An O atom (of a hydroxyl; neighbours Zn at 2.01 Å (which has 5 O), In at 2.14 Å (5 O); H at 0.979 Å; 0.98 Å from the defect) at an O vacancy holding two H (charge +2; as one H on metal and a hydroxyl; the missing O was bonded to 2 In and 1 Ga; nearest metals Ga at 1.8 Å, In at 2.4 Å, Zn at 2.9 Å, In at 3.0 Å and In at 3.7 Å) in a-InGaZnO<sub>4</sub> cooled at a rate of 270 × 10¹² K/s was studied in LAK ΔSCF on r2SCAN geometries (remark: a learned potential made the glass; without the cell's charged background, about 0.2 eV higher per unit of positive charge), where its O 1s chemical shift in binding energy, referenced to the average of all O sites in the defect-free film equals 1.35 eV.